Calculated properties

Formula	Case	Theory	Remark	Stable charge with the Fermi level at the VBM of InAs [e]	Stable charge with the Fermi level at the CBM of InAs [e]
As_In point defect close to the Al2O3/InAs(001) interface, In-terminated on the InAs side	6.8 Å into the InAs from interface 1, the upper cation-terminated (001) face of InAs against Al2O3, at a site bonded to 4 As	TASK	one site in one model; shallow levels aren't counted	2	0.00